Computed values

hexagonal Hf$_4$C$_2$SbTe (P-6m2), $\mathrm{N_{C}}$, 1 in 8 by optPBE-vdW → density of electronic states g(E) within roughly 0.4 eV on either side of the Fermi level 0.347 states/eV per atom